Compound & Symmetry & Case & Functional & Remark & Result \\
\hline
α-quartz GeO2 & - & (H_i + F_O) complex, charge 0, C1 symmetry, local vibrational mode: the 3rd highest of 3, a bend or wag of H across its bond to Ge, in a phonon gap & r²SCAN & may lie within the host's longitudinal optical band & fractional contribution of the defect's hydrogen atom to the kinetic energy of the mode 0.59; fraction of the mode's kinetic energy on a Ge atom 1.49 Å from the defect's H atom 0.07; mode KE fraction on one nearby O 0.07; fractional contribution of the defect's fluorine atom to the kinetic energy of the mode 0.05; fraction of the mode's kinetic energy on a Ge atom 1.74 Å from the defect's F atom 0.02; angle of the mode eigenvector to the crystallographic c axis at the defect's hydrogen atom 51 degrees \\
wurtzite GaN & P63mc & In on Ga's site next to interstitial F, charge -1, Cs symmetry, local vibrational mode: the 4th highest of 7 found about its light atoms, mostly of atoms other than the defect's F, in a phonon gap & r²SCAN & further local modes may be missing & fraction of the mode's kinetic energy on one N atom 2.33 Å from the defect F atom 0.22; KE(N)/KE(mode) for N at 2.32 Å from defect F (higher ratio of 2 such atoms) 0.17; fractional contribution to the mode's kinetic energy from the smaller contributor of 2 nitrogen atoms 2.32 Å from the defect's fluorine 0.14 \\
m-HfO2 & - & (Zr_Hf + Si_Hf) complex, charge -1, C1 symmetry, local vibrational mode: the 2nd highest of 2, mainly a stretch of O-Si & r²SCAN & may lie within the host's longitudinal optical band & fraction of the mode's kinetic energy on one O atom 1.67 Å from the defect Si atom 0.62; fractional contribution of the defect's silicon atom to the kinetic energy of the mode 0.20 \\
ZrHfO4 & Pc & (O_i + O_i) complex, polar orthorhombic phase, Hf and Zr in alternate (001) planes, charge +2, at a 3-fold site of O, C1 symmetry, local vibrational mode: the 3rd highest of 3, mainly a stretch of O-O & r²SCAN & the structure may be metastable in r2SCAN & fraction of the mode's kinetic energy on one O atom 1.48 Å from the defect O atom 0.48; share of the mode's kinetic energy (on the O with the 3rd shortest nearest-neighbour distance of the defect's 3) 0.47 \\
zinc-blende InP & F-43m & Mg on In's site next to N on P's site, charge -1, C3v symmetry, local vibrational mode: the 4th highest of 4, 2-fold degenerate, in a phonon gap & r²SCAN & - & fractional contribution of the defect's magnesium atom to the kinetic energy of the mode 0.45; squared amplitude of the normalized mass-weighted eigenvector on a P atom 2.60 Å from the defect Mg, largest of 3 such values 0.07; 2nd largest fractional contribution to the mode kinetic energy among the 3 P neighbours 2.60 Å away from the Mg of the defect 0.06; fraction of the mode's kinetic energy on a P atom 2.60 Å from the defect's Mg atom (3rd largest fraction among 3 such atoms) 0.06; fraction of the mode's kinetic energy on a nearby In atom (larger contribution of 2 such atoms) 0.04; squared amplitude of the normalized mass-weighted eigenvector on a nearby In atom (smaller value of 2 such atoms) 0.03 \\
MgO & Fm-3m & B on Mg's site next to Ga on Mg's site, charge 0, Cs symmetry, local vibrational mode: the 2nd highest of 3 & r²SCAN & - & fractional contribution of the defect's boron atom to the kinetic energy of the mode 0.54; KE(O)/KE(mode) for O at 1.38 Å from defect B (higher ratio of 2 such atoms) 0.20; fractional contribution to the mode's kinetic energy from the smaller contributor of 2 oxygen atoms 1.38 Å from the defect's boron 0.20; angular deviation from ⟨110⟩ of the motion of the boron atom in the defect 5 degrees \\
zinc-blende GaAs & - & (N_As + Be_Ga) complex, charge -1, C3v symmetry, local vibrational mode: the highest of 4, shared by the defect's N and Be & r²SCAN & - & fractional contribution of the defect's nitrogen atom to the kinetic energy of the mode 0.58; fractional contribution of the defect's beryllium atom to the kinetic energy of the mode 0.41; angular deviation from ⟨111⟩ of the motion of the nitrogen atom in the defect 0 degrees \\
zinc-blende SiGe & F-43m & (V_Si + B_Ge) complex, an ordered alloy, charge +1, C3v symmetry, local vibrational mode: the highest of 4, 2-fold degenerate & r²SCAN & - & fractional contribution of the defect's boron atom to the kinetic energy of the mode 0.79; squared amplitude of the normalized mass-weighted eigenvector on a Si atom 2.04 Å from the defect B, largest of 3 such values 0.07; 2nd largest fractional contribution to the mode kinetic energy among the 3 Si neighbours 2.04 Å away from the B of the defect 0.07; fraction of the mode's kinetic energy on a Si atom 2.04 Å from the defect's B atom (3rd largest fraction among 3 such atoms) 0.07 \\
alpha-Ge & - & (H_i + Sn_Ge) complex, at the measured lattice, charge -1, C3v symmetry, local vibrational mode: the highest of 2, mainly a stretch of Ge-H & r²SCAN & the cell may be too small & fractional contribution of the defect's hydrogen atom to the kinetic energy of the mode 0.99; angular deviation from ⟨111⟩ of the motion of the hydrogen atom in the defect 0 degrees \\
rutile SnO2 & P42/mnm & In on Sn's site next to N on O's site, charge +3, C1 symmetry, local vibrational mode: the 2nd highest of 2 found about its light atoms, an asymmetric O-N-O stretch & r²SCAN & - & fractional contribution of the defect's nitrogen atom to the kinetic energy of the mode 0.55; fraction of the mode's kinetic energy on one O atom 1.38 Å from the defect N atom 0.21; fraction of the mode's kinetic energy on one O atom 1.35 Å from the defect N atom 0.10; angle of the mode eigenvector to the crystallographic c axis at the defect's nitrogen atom 41 degrees \\
2H-WSe2 & - & (V_W + O_Se) complex, 2H polytype, at the measured lattice, charge -3, Cs symmetry, local vibrational mode: the highest of 4 & r²SCAN & - & fractional contribution of the defect's oxygen atom to the kinetic energy of the mode 0.93; greater of the fractional contributions to the mode kinetic energy from the 2 W neighbours 1.95 Å away from the O of the defect 0.03; kinetic energy fraction of the mode localized on the smaller contributor of the 2 W neighbors at 1.95 Å from the defect O 0.03; angle of the mode eigenvector to the crystallographic c axis at the defect's oxygen atom 37 degrees \\
cubic Sc2O3 & - & (N_O + Mg_Sc) complex, charge +3, C1 symmetry, local vibrational mode: the highest of 2, mainly a stretch of O-N & r²SCAN & - & fractional contribution of the defect's nitrogen atom to the kinetic energy of the mode 0.60; fraction of the mode's kinetic energy on one O atom 1.34 Å from the defect N atom 0.33; fraction of the mode's kinetic energy on one O atom 1.39 Å from the defect N atom 0.07; angular deviation from ⟨110⟩ of the motion of the nitrogen atom in the defect 2 degrees \\